Calculated properties

DD-RSH-CAM predicts that gadolinium replacing silicon in quartz (silicon dioxide) (P3221) has a distance from the Gd atom to its nearest neighbour, O (charge +3) of 2.08 Å, a displacement of the Gd atom from the lattice site (charge +3) of 2.50 Å, a distance from the Gd atom to its nearest neighbour, O (charge +1) of 2.10 Å, a displacement of the Gd atom from the lattice site (charge +1) of 1.57 Å, a distance from the Gd atom to its nearest neighbour, O (charge 0) of 2.05 Å and a displacement of the Gd atom from the lattice site (charge 0) of 0.27 Å.
DFT (r2SCAN) predicts that gadolinium replacing zirconium in zircon-type ZrSiO4 has a distance from the Gd atom to its nearest neighbour, O (charge 0) of 2.18 Å and a displacement of the Gd atom from the lattice site (charge 0) of 0.09 Å.